First-principles data

r2SCAN meta-GGA predicts that CoPTe (Pca21) has a Co 3d PDOS per atom integrated over occupied states of 7.9, a band center ε_3d − E$_{VBM}$ of occupied Co states of -1.66 eV, a P 3p PDOS per atom integrated over occupied states of 3.5, a band center ε_3p − E$_{VBM}$ of occupied P states of -3.47 eV, a Te 5s PDOS per atom integrated over occupied states of 1.8 and a band center ε_5s − E$_{VBM}$ of occupied Te states of -11.78 eV.

r2SCAN meta-GGA gives La2AgN (Cmcm) a N 2p PDOS per atom integrated over occupied states of 3.9 and an occupied N 2p band centre relative to E$_F$ of -3.05 eV.

r2SCAN meta-GGA predicts that SnAgYS$_3$ (C2/m) has an Ag 4d PDOS per atom integrated over occupied states of 9.8, a band center ε_4d − E$_{VBM}$ of occupied Ag states of -3.70 eV, an Y 4d PDOS per atom integrated over occupied states of 1.8, a Sn 5s PDOS per atom integrated over occupied states of 1.9, a band center ε_5s − E$_{VBM}$ of occupied Sn states of -5.69 eV and a Sn 5p PDOS per atom integrated over occupied states of 1.5.

r2SCAN+rVV10 predicts that C34H28O16 (P-1) has a C 2p PDOS per atom integrated over occupied states of 2.5, a band center ε_2p − E$_{VBM}$ of occupied C states of -5.86 eV, a H 1s PDOS per atom integrated over occupied states of 0.7, a band center ε_1s − E$_{VBM}$ of occupied H states of -5.86 eV, an O 2p PDOS per atom integrated over occupied states of 4.3 and a band center ε_2p − E$_{VBM}$ of occupied O states of -4.64 eV.

r2SCAN meta-GGA gives TiCeAsO$_2$ (Cmcm) a Ce 5d PDOS per atom integrated over occupied states of 1.4, an occupied Ce 5d band centre relative to E$_F$ of -4.83 eV, a Ce 4f PDOS per atom integrated over occupied states of 1.1, an occupied Ce 4f band centre relative to E$_F$ of -0.83 eV, a Ti 3d PDOS per atom integrated over occupied states of 2.5 and an occupied Ti 3d band centre relative to E$_F$ of -3.78 eV.

r2SCAN meta-GGA gives Sn$_3$Pt$_4$ScBa$_2$ (P$\bar{4}$m2) a Ba 5p PDOS per atom integrated over occupied states of 6.0, an occupied Ba 5p band centre relative to E$_F$ of -13.44 eV, a Sc 3d PDOS per atom integrated over occupied states of 1.7, an occupied Sc 3d band centre relative to E$_F$ of -2.40 eV, a Pt 5d PDOS per atom integrated over occupied states of 9.2 and an occupied Pt 5d band centre relative to E$_F$ of -3.30 eV.

r2SCAN+rVV10 gives Cd$_2$K$_2$Te$_2$Se (C2/m) a Te 5p PDOS per atom integrated over occupied states of 5.1, a band center ε_5p − E$_{VBM}$ of occupied Te states of -1.55 eV, a Se 4p PDOS per atom integrated over occupied states of 5.3 and a band center ε_4p − E$_{VBM}$ of occupied Se states of -1.13 eV.

r2SCAN meta-GGA predicts that Li3Ra2TaN4 (C2/c) has a Ta 5d PDOS per atom integrated over occupied states of 3.1, a band center ε_5d − E$_{VBM}$ of occupied Ta states of -2.33 eV, a N 2p PDOS per atom integrated over occupied states of 4.6 and a band center ε_2p − E$_{VBM}$ of occupied N states of -1.42 eV.